r²SCAN ΔSCF on r²SCAN+rVV10 geometries run on amorphous SiO2 terminated with 2.1 OSiMe3 and 2.1 OH per nm², O atom (in C4H13HfO4; bonded to C and Hf; one of 3 alike) of reacted Hf(OMe)4 (turned into C4H13HfO4 (with H from the slab, on O)), adsorbate coverage of 0.69 per nm² (remark: its lab check passed, but had no case like this; one small patch, and a learned potential made the glass; the surface is metastable, as it has a lower form; other products may be lower) finished: O 1s core-level binding energy (CLBE, from the surface's pre-adsorption vacuum level, aligned to one measured peak) = 535.70 eV, XPS chemical shift of O 1s from the substrate component = -1.88 eV, initial-state O 1s chemical shift referenced to the substrate signal = -1.39 eV, O 1s XPS shift due to final-state effects, measured from the substrate's own peak = -0.49 eV